Q: What does r²SCAN give for neutral V<sub>Ni</sub> (next to 6 Al and 6 Ni) in Ni<sub>2</sub>CuAl<sub>4</sub> in R3m (cell size N<sub>atoms</sub> = 28)?
A: The mean outward shift of the defect site's first shell of neighbours is -0.021 Å and the largest shift of a host atom is 0.046 Å.

Q: What does rVV10 give for a neutral vanadium-on-selenium antisite defect (site 1 of 3) in Mo<sub>3</sub>VSe<sub>3</sub>Te<sub>5</sub> in P3m1 (cell size N<sub>atoms</sub> = 36) (remark: doubtful)?
A: The mean outward shift of the defect site's first shell of neighbours is 0.251 Å and the largest shift of a host atom is 0.291 Å.

Q: What does r²SCAN+D3(BJ) give for neutral V<sub>Se</sub> (site 9 of 9) in Hf<sub>4</sub>TaSSe<sub>9</sub> in P1 (cell size N<sub>atoms</sub> = 30)?
A: The mean outward shift of the defect site's first shell of neighbours is 0.326 Å and the largest shift of a host atom is 0.459 Å.

Task: estimate the r²SCAN result for neutral Vac<sub>O</sub> (3-fold site) in SrSiV<sub>2</sub>O<sub>8</sub> in P-3 (cell size N<sub>atoms</sub> = 36).
Answer: mean outward shift of the defect site's first shell of neighbours -0.122 Å and largest shift of a host atom 1.316 Å

Q: What does r²SCAN give for neutral Au<sub>Si</sub> in V<sub>6</sub>AuSi in Pm-3 (cell size N<sub>atoms</sub> = 32)?
A: The mean outward shift of the defect site's first shell of neighbours is 0.110 Å and the largest shift of a host atom is 0.124 Å.

Task: estimate the HSE result for a neutral P vacancy (site 2 of 2) in MgMn2P2O8F2 in P1 (30-atom cell) (remark: doubtful).
Answer: mean outward shift of the defect site's first shell of neighbours 0.000 Å and largest shift of a host atom 0.951 Å

Task: estimate the r²SCAN result for neutral V<sub>W</sub> in HfWRuC in P-6m2 (cell size N<sub>atoms</sub> = 32).
Answer: mean outward shift of the defect site's first shell of neighbours 0.014 Å and largest shift of a host atom 0.165 Å

Q: What does r²SCAN give for neutral V<sub>Sr</sub> (site 1 of 2) in Sr<sub>3</sub>Ta<sub>2</sub>TiO<sub>9</sub> in P-3m1 (cell size N<sub>atoms</sub> = 45)?
A: The mean outward shift of the defect site's first shell of neighbours is 0.085 Å and the largest shift of a host atom is 0.095 Å.

Q: What does r²SCAN give for a neutral V vacancy (6-fold site) in VTaC2 in P3 (36-atom cell)?
A: The mean outward shift of the defect site's first shell of neighbours is 0.371 Å and the largest shift of a host atom is 0.590 Å.

Q: What does r²SCAN give for neutral V<sub>In</sub> (site 2 of 4) in CaSc<sub>2</sub>In<sub>9</sub> in P4/mmm (cell size N<sub>atoms</sub> = 24)?
A: The mean outward shift of the defect site's first shell of neighbours is -0.049 Å and the largest shift of a host atom is 0.209 Å.

Q: What does HSE give for neutral Ge<sub>C</sub> (site 1 of 3) in GeSi<sub>2</sub>C<sub>3</sub> in Cm (cell size N<sub>atoms</sub> = 54) (remark: doubtful: the result may have an error that comes from the set-up or the analysis)?
A: The mean outward shift of the defect site's first shell of neighbours is 0.339 Å.

Q: What does r²SCAN give for neutral Ti<sub>Cu</sub> in L21 TiCu<sub>2</sub>In (cell size N<sub>atoms</sub> = 32)?
A: The mean outward shift of the defect site's first shell of neighbours is 0.052 Å and the largest shift of a host atom is 0.065 Å.

Task: estimate the r²SCAN result for neutral V<sub>Y</sub> (16-fold site) in Y<sub>2</sub>Rh<sub>5</sub>P<sub>2</sub> in P4/mmm (cell size N<sub>atoms</sub> = 36).
Answer: mean outward shift of the defect site's first shell of neighbours -0.017 Å and largest shift of a host atom 0.039 Å

Q: What does r²SCAN give for neutral Te<sub>Zn</sub> (next to 4 Te) in ordered Cd<sub>0.6</sub>Zn<sub>0.4</sub>S<sub>0.4</sub>Te<sub>0.6</sub> in Imm2 (cell size N<sub>atoms</sub> = 30)?
A: The mean outward shift of the defect site's first shell of neighbours is 0.354 Å and the largest shift of a host atom is 0.654 Å.

Q: What does r²SCAN give for a neutral La-on-Ca antisite in CaLa2SbN in P4/mmm (40-atom cell)?
A: The mean outward shift of the defect site's first shell of neighbours is 0.179 Å and the largest shift of a host atom is 0.179 Å.

Q: What does r²SCAN give for a neutral Zn-on-Hf antisite (next to 8 Zn) in Hf4IrZn3 in Pmmm (32-atom cell)?
A: The mean outward shift of the defect site's first shell of neighbours is -0.139 Å and the largest shift of a host atom is 0.153 Å.

Task: estimate the r²SCAN result for neutral Vac<sub>V</sub> in HfV<sub>2</sub>P in Cmcm (cell size N<sub>atoms</sub> = 24).
Answer: mean outward shift of the defect site's first shell of neighbours -0.031 Å and largest shift of a host atom 0.092 Å

Task: estimate the r²SCAN+rVV10 result for neutral Te<sub>S</sub> (site 2 of 2) in ordered MoS<sub>0.5</sub>Se<sub>0.75</sub>Te<sub>0.75</sub> in P1 (cell size N<sub>atoms</sub> = 24).
Answer: mean outward shift of the defect site's first shell of neighbours 0.079 Å and largest shift of a host atom 0.121 Å

Task: estimate the r²SCAN result for neutral V<sub>As</sub> (site 2 of 2) in HfAs in R3m (cell size N<sub>atoms</sub> = 28).
Answer: mean outward shift of the defect site's first shell of neighbours -0.098 Å and largest shift of a host atom 0.151 Å

Q: What does r²SCAN give for a neutral Sr vacancy in SrAgGe3 in I4mm (25-atom cell)?
A: The mean outward shift of the defect site's first shell of neighbours is -0.020 Å and the largest shift of a host atom is 0.056 Å.

Task: estimate the r²SCAN result for neutral V<sub>Cu</sub> in Pt<sub>2</sub>Cu<sub>2</sub>Al in R-3m (cell size N<sub>atoms</sub> = 35).
Answer: mean outward shift of the defect site's first shell of neighbours -0.013 Å and largest shift of a host atom 0.044 Å

Task: estimate the r²SCAN result for neutral Mg<sub>Sn</sub> in MgPbSnSe<sub>3</sub> in P3m1 (cell size N<sub>atoms</sub> = 54).
Answer: mean outward shift of the defect site's first shell of neighbours -0.174 Å and largest shift of a host atom 0.189 Å

Task: estimate the r²SCAN result for neutral Mg<sub>Sb</sub> in Mg<sub>2</sub>Pd<sub>3</sub>Sb in P-3m1 (cell size N<sub>atoms</sub> = 36).
Answer: mean outward shift of the defect site's first shell of neighbours -0.050 Å and largest shift of a host atom 0.128 Å

Task: estimate the GGA-PBEsol result for neutral V<sub>F</sub> (site 4 of 6) in Ag<sub>3</sub>SbF<sub>12</sub> in P-1 (cell size N<sub>atoms</sub> = 32).
Answer: mean outward shift of the defect site's first shell of neighbours 0.002 Å and largest shift of a host atom 0.230 Å

Q: What does r²SCAN give for neutral V<sub>Au</sub> in Au<sub>2</sub>Cu<sub>3</sub>Zn<sub>3</sub> in Pmmm (cell size N<sub>atoms</sub> = 32)?
A: The mean outward shift of the defect site's first shell of neighbours is -0.065 Å and the largest shift of a host atom is 0.154 Å.

Task: estimate the r²SCAN result for a neutral W vacancy (4-fold site) in W4C3 in I4/mmm (35-atom cell).
Answer: mean outward shift of the defect site's first shell of neighbours -0.069 Å and largest shift of a host atom 0.187 Å

Task: estimate the r²SCAN result for neutral V<sub>Cu</sub> (site 1 of 3) in Rh<sub>3</sub>Cu<sub>5</sub> in R-3m (cell size N<sub>atoms</sub> = 32).
Answer: mean outward shift of the defect site's first shell of neighbours -0.026 Å and largest shift of a host atom 0.031 Å

Task: estimate the r²SCAN result for neutral V<sub>Pd</sub> (next to 3 Cu, 2 In and 7 Pd) in Pd<sub>4</sub>CuIn in C2/m (cell size N<sub>atoms</sub> = 36).
Answer: mean outward shift of the defect site's first shell of neighbours -0.033 Å and largest shift of a host atom 0.116 Å

Task: estimate the r²SCAN result for neutral V<sub>Ba</sub> in barium zinc oxysulfide (BaZnOS) in Pca2<sub>1</sub> (cell size N<sub>atoms</sub> = 32).
Answer: mean outward shift of the defect site's first shell of neighbours 0.013 Å and largest shift of a host atom 0.678 Å

Task: estimate the r²SCAN+rVV10 result for neutral V<sub>Tl</sub> in thallium tin trichloride (TlSnCl<sub>3</sub>) in R-3 (cell size N<sub>atoms</sub> = 30).
Answer: mean outward shift of the defect site's first shell of neighbours -0.274 Å and largest shift of a host atom 0.713 Å

Task: estimate the r²SCAN result for neutral In<sub>Ti</sub> (14-fold site) in Ti<sub>5</sub>InGa<sub>2</sub> in I4/mcm (cell size N<sub>atoms</sub> = 32).
Answer: mean outward shift of the defect site's first shell of neighbours 0.049 Å and largest shift of a host atom 0.123 Å

Q: What does HSE give for a neutral Se vacancy (site 1 of 2) in Zn3SSeTe in Pm (24-atom cell)?
A: The mean outward shift of the defect site's first shell of neighbours is -0.186 Å and the largest shift of a host atom is 0.754 Å.